1. Na3Bi2Cl9 in P321: r2SCAN+rVV10 electron effective mass for density of states calculations 6.1 m₀, effective density of states in the conduction band at 300 K 3.8e+20 per cm³, CB1–CB2 separation 0.00 eV, effective mass of holes 1.3 m₀, valence band DOS mass 1.4 m₀, valence band effective density of states Nv at 300 K 4e+19 per cm³
2. Ag₄BaS₃ in Cmcm, #63: r²SCAN electron effective mass for density of states calculations 0.29 m₀, effective density of states in the conduction band at 300 K 3.8e+18 per cm³, CB1–CB2 separation 0.94 eV, effective mass of holes 0.43 m₀, valence band DOS mass 0.69 m₀, valence band effective density of states Nv at 300 K 1.4e+19 per cm³
3. Ba₁₁P₁₀ in Immm, #71: r2SCAN+rVV10 electron effective mass for density of states calculations 2.2 m₀, effective density of states in the conduction band at 300 K 8e+19 per cm³, CB1–CB2 separation 0.41 eV, effective mass of holes 2.9 m₀, valence band DOS mass 4.8 m₀, valence band effective density of states Nv at 300 K 2.6e+20 per cm³
4. Fe₄Nd₂Ba₂O₁₁ in Cmmm, #65: r2SCAN+U electron effective mass for density of states calculations 2.0 m₀, effective density of states in the conduction band at 300 K 7.1e+19 per cm³, E(next same-spin CB) − E(lowest CB) 0.18 eV, effective mass of holes 2.3 m₀, valence band DOS mass 5.6 m₀, valence band effective density of states Nv at 300 K 3.4e+20 per cm³
5. C₈H₁₂N₂S₂Zn₂ in Cmc2₁, #36: r2SCAN+rVV10 electron effective mass for density of states calculations 8.3 m₀, effective density of states in the conduction band at 300 K 6e+20 per cm³, CB1–CB2 separation 0.00 eV, effective mass of holes 2.0 m₀, valence band DOS mass 3.6 m₀, valence band effective density of states Nv at 300 K 1.7e+20 per cm³
6. ThSr₃Na₂S₆ in C2/m, #12: r2SCAN+rVV10 electron effective mass for density of states calculations 0.73 m₀, effective density of states in the conduction band at 300 K 1.6e+19 per cm³, CB1–CB2 separation 0.59 eV, effective mass of holes 2.6 m₀, valence band DOS mass 3.1 m₀, valence band effective density of states Nv at 300 K 1.4e+20 per cm³
7. C24H20O4PRe in I-4: r2SCAN+rVV10 electron effective mass for density of states calculations 9.4 m₀, effective density of states in the conduction band at 300 K 7.2e+20 per cm³, CB1–CB2 separation 0.22 eV, effective mass of holes 15 m₀, valence band DOS mass 13 m₀, valence band effective density of states Nv at 300 K 1.2e+21 per cm³
8. Cd₃SrO₄ in Cmmm, #65: r²SCAN electron effective mass for density of states calculations 0.18 m₀, effective density of states in the conduction band at 300 K 2e+18 per cm³, CB1–CB2 separation 4.61 eV, effective mass of holes 0.99 m₀, valence band DOS mass 3.0 m₀, valence band effective density of states Nv at 300 K 1.3e+20 per cm³
9. UY₂Na₃Se₆ in C2/m, #12: r2SCAN+rVV10 electron effective mass for density of states calculations 0.73 m₀, effective density of states in the conduction band at 300 K 1.6e+19 per cm³, E(next same-spin CB) − E(lowest CB) 0.41 eV, energy distance to the bottom of the conduction band of opposite spin 0.18 eV, effective mass of holes 16 m₀, valence band DOS mass 9.3 m₀
10. Bi2NiGaO6 in R3: r2SCAN+U electron effective mass for density of states calculations 5.5 m₀, effective density of states in the conduction band at 300 K 3.2e+20 per cm³, E(next same-spin CB) − E(lowest CB) 3.07 eV, effective mass of holes 4.8 m₀, valence band DOS mass 10 m₀, valence band effective density of states Nv at 300 K 8.3e+20 per cm³
11. FeNa₂AtO₆ in P2₁/c, #14: r2SCAN+U electron effective mass for density of states calculations 0.71 m₀, effective density of states in the conduction band at 300 K 1.5e+19 per cm³, E(next same-spin CB) − E(lowest CB) 0.24 eV, effective mass of holes 1.2 m₀, valence band DOS mass 2.6 m₀, valence band effective density of states Nv at 300 K 1e+20 per cm³
12. BiCa₂SrN in P4/mmm, #123: r2SCAN+rVV10 electron effective mass for density of states calculations 0.33 m₀, effective density of states in the conduction band at 300 K 4.7e+18 per cm³, CB1–CB2 separation 0.00 eV, effective mass of holes 0.25 m₀, valence band DOS mass 0.29 m₀, valence band effective density of states Nv at 300 K 3.9e+18 per cm³